Computed values

compound	symmetry	system	functional	remark	¹⁷O Fermi contact term [MHz]	oxygen-17 anisotropic hyperfine constant b, defined by A∥ = a + 2b [MHz]
quartz (SiO2)	P3221, no. 154	copper incorporated on the silicon sublattice, charge 0, spin 3/2, about C2 symmetry, nucleus: O with 2 Si at 1.61 to 1.62 Å, 4.23 Å from the atom with the most spin, mean of 2 alike	r2SCAN on HSE06 geometries	in a test radical the isotropic part was over 25% off the all-electron value	-1.21	-2.42